gaseous Ti(iPr)Cl3, name: trichloro(isopropyl)titanium
functional: G0W0@ωB97X-D3(BJ)//ωB97X-D3(BJ)
remark: not checked against measurements
electron binding energy of occupied level 13, numbered downward from the highest with degenerate levels taken together: 19.6 eV
electron binding energy of occupied level 14, numbered downward from the highest with degenerate levels taken together: 22.9 eV
electron binding energy of occupied level 15, numbered downward from the highest with degenerate levels taken together: 24.5 eV
electron binding energy of occupied level 16, numbered downward from the highest with degenerate levels taken together: 25.1 eV

gallium mononitride, complex of a substitutional manganese impurity at the gallium site and a substitutional tin impurity at the gallium site, charge 0, spin 5/2, about C1 symmetry, nucleus: Mn with 4 N at 2.05 to 2.09 Å, part of the defect and with the most spin
functional: DD-PBE0 on HSE06 geometries
remark: transition-metal guests' couplings missed their lab check; the orbital term is left out, and may be large
isotropic hyperfine constant a of ⁵⁵Mn: -102 MHz
uniaxial hyperfine parameter b of manganese-55 (defined by A∥ = a + 2b): -0.61 MHz